Simulation summary

PBEsol predicts that Al2NbTi(101) surface (#139) has a work function of 3.86 eV.
rev-vdW-DF2 predicts that AuGa8Br8Cl7 (P1) has a volume of 28.8 Å³ per atom.
HSE06+D3 gives AlGaO6Sc2 (#157) a magnetic moment of 0.00 μB per atom.
DD-r2SCANH with spin-orbit coupling predicts that BeMg2Te4Zn (#7) has an excess of the least direct gap over the band gap by DD-r2SCANH of 0.10 eV.